First-principles data

* Tl$_2$KCsO$_2$ (P-1, No. 2): r2SCAN meta-GGA average distance d$_{avg}$ from Cs to the 3 nearest atoms 2.959 Å
* AlTi(11-20) (P-6m2, No. 187), 5.7 Å film: DFT (PBEsol) mean nearest-neighbour distance 2.685 Å, distance between the top and bottom atomic planes of the slab 4.139 Å, minimum interatomic distance 2.648 Å
* GaHgScO$_4$(11-20) (R3m, No. 160), 5.0 Å film: SevenNet-0 (machine-learned potential) surface energy σ 0.44 J/m²
* zinc-blende SnGe: DFT (PBE) density of electronic states g(E) within roughly 0.4 eV on either side of the Fermi level 0.075 states/eV per atom